Calculated properties

Within transition-state theory on rev-vdW-DF2//r2SCAN+rVV10, (cyclopentadienyl)indium adsorbed on a full inhibitor layer of aniline (bound by aniline → C6H6N* + ½ H2; 4.5 per nm²), less one molecule per cell, on TiN (100), bare (surface cell area 1.78 nm², p = 10 Pa) (remark: not checked against measurements; its electronic state is in doubt; with estimated vibrations) is found to have a log10 θ_eq of the intact molecule at 250 °C, neglecting reactions of -8.6.
Within transition-state theory on rev-vdW-DF2//r2SCAN+rVV10, H2O adsorbed on a full inhibitor layer of acetic acid (bound by AcOH + OH* → C2H3O2* + H2O; 6.7 per nm²) on non-crystalline HfO2 with 6.7 surface OH groups per square nanometer (1.19 nm² of surface per supercell) (remark: r2SCAN+rVV10 missed its lab check on layers' densities and losses; one patch of a glass that a learned potential made) is found to have an Arrhenius activation energy of molecular desorption at 250 °C of 0.45 eV, a lg(k_des/s⁻¹), molecular desorption, T = 150 °C of 10.6, a lg(k_des/s⁻¹), molecular desorption, T = 250 °C of 11.6, a lg(k_des/s⁻¹), molecular desorption, T = 350 °C of 12.3 and a lg(k_des/s⁻¹), molecular desorption, T = 450 °C of 12.8.
Within transition-state theory on r2SCAN+rVV10, dicarbonyl(cyclopentadienyl)(ethyl)ruthenium adsorbed on a full inhibitor layer of acetic acid (bound by AcOH + OH* → C2H3O2* + H2O; 3.4 per nm²) on non-crystalline SiO2 with 4.1 surface OH groups per square nanometer (1.45 nm² of surface per supercell) (remark: not checked against measurements; one patch of a glass that a learned potential made; the slab has a lower form; with estimated vibrations) is found to have an Arrhenius activation energy of molecular desorption at 250 °C of 0.62 eV, a log10(ν_des / s⁻¹) for desorption of the intact molecule at 250 °C of 17.9, a lg(k_des/s⁻¹), molecular desorption, T = 150 °C of 10.5, a lg(k_des/s⁻¹), molecular desorption, T = 250 °C of 12.0 and a lg(k_des/s⁻¹), molecular desorption, T = 350 °C of 12.9.
The reaction C5H7N2* + H2 → IMe + H* at a full inhibitor layer of 1,3-dimethylimidazol-2-ylidene (bound by IMe → C5H7N2* + ½ H2; 3.4 per nm²) on bare W(110) (1.48 nm² cell) was studied in r2SCAN+rVV10 (remark: this method missed its lab check on layers' densities and losses), where its energy of the adsorbed products relative to the separated reactants equals -0.36 eV, its ΔE, separated reactants → separated products equals 1.59 eV and its byproduct desorption energy, E_des equals 1.95 eV.